DFT results

Q: What does HSE06+rVV10 on r2SCAN+rVV10 geometries give for single Cs atom on a pristine 2D GaSe sheet, one monolayer thick and freestanding (remark: not checked against measurements; may not be converged)?
A: The through-plane migration barrier across the sheet from the landing site is 4.42 eV.

Q: What does HSE give for a Pt substitutional on Ti in rutile titanium dioxide (total magnetic moment 0 μB for q = 0 and 1 μB for q = -1) (remark: depends on the cell's size; the host also self-traps holes; such energies were too low in their lab check)?
A: The E<sub>em</sub> for hole capture at q = -1 (vertical, if radiative) is 2.06 eV.

Task: estimate the r2SCAN+rVV10 on r2SCAN geometries result for one impact of a neutral 50 eV Ar atom on a-SiO<sub>2</sub> with 1.4 free OH/nm² (incident at 55° from the normal, on a line that passes 1.36 Å from O 3.6 Å below the top and 1.60 Å from O 4.2 Å below the top, slab at 0 K) (remark: not checked against measurements; a longer run might end differently; one trajectory, not a mean; a learned potential made the glass).
Answer: irreversible energy change: relaxed slab with the Ar and all ejecta at rest, over the untouched slab and the free projectile 5.11 eV

Q: What does r²SCAN give for Ti on Hf's site next to Zr on Hf's site in monoclinic HfO2 [P21/c] (charge 0) (remark: such values missed their lab check)?
A: The O 1s BE shift vs. defect-free bulk in the initial-state approximation (single atom 2.9 Å from the defect centre, 2nd highest in value of 3 environments at this distance) is 0.12 eV, the initial-state O 1s core-level binding-energy shift relative to the perfect crystal (single atom 2.9 Å from the defect center, highest value among 3 inequivalent sites at that distance) is 0.18 eV, the initial-state ΔBE(O 1s) vs. defect-free crystal (single atom at r = 3.2 Å from defect center) is 0.01 eV, the initial-state ΔBE(O 1s) vs. defect-free crystal (single atom at r = 3.7 Å from defect center) is 0.02 eV, the initial-state ΔBE(O 1s) vs. defect-free crystal (single atom at r = 3.8 Å from defect center) is -0.10 eV and the initial-state ΔBE(O 1s) vs. defect-free crystal (single atom at r = 4.0 Å from defect center) is 0.00 eV.